Calculated properties

Ba2CaNbS6 [C2/m] by r2SCAN -> average S-site bond length (first coordination sphere) 2.440 Å
monoclinic Ge₂BiSbS₆ [Cm] by PBEsol -> average S-site bond length (first coordination sphere) 2.772 Å